DFT results

Q: What does rVV10 give for Ca2HFBrCl (I212121)?
A: The bulk modulus is 33 GPa.

Task: estimate the r2SCAN meta-GGA result for Al4Si2SeS (I-4).
Answer: bulk modulus 69 GPa

Task: estimate the GGA-PBEsol result for Y3Pd2Ga (P4/mmm).
Answer: bulk modulus 87 GPa

Task: estimate the GGA-PBEsol result for the Mn-Fe-Pt-Ni compound Mn4Fe2PtNi3 (P4mm).
Answer: bulk modulus 211 GPa

Task: estimate the PET-MAD-S 1.6 (machine-learned potential) result for the Zr-Zn-In compound Zr2ZnIn (P4/mmm).
Answer: bulk modulus 91 GPa

Task: estimate the MACE-MPA-0 (machine-learned potential) result for Ca3MgS2O2 (Cmmm).
Answer: bulk modulus 77 GPa

Q: What does HSE06 hybrid DFT give for the Y-Pt-Ni compound Y3Pt2Ni (P4/mmm)?
A: The bulk modulus is 105 GPa.

Task: estimate the GGA-PBEsol result for Li4Ba2SrCaBi4 (C2/m).
Answer: bulk modulus 32 GPa

Q: What does MACE-MPA-0 (machine-learned potential) give for the Co-Ag-Cu compound Co3Ag2Cu2 (I4mm)?
A: The bulk modulus is 123 GPa.

Q: What does PET-MAD-S 1.6 (machine-learned potential) give for RbK3Cl8 (P1)?
A: The bulk modulus is 13 GPa.

Q: What does HSE06 hybrid DFT give for calcium copper aluminum germanide (Ca2Cu3AlGe4) (P-4m2)?
A: The bulk modulus is 78 GPa.

Q: What does Stillinger-Weber (force field) give for Zn3Hg5Se4Te4 (P1)?
A: The bulk modulus is 53 GPa.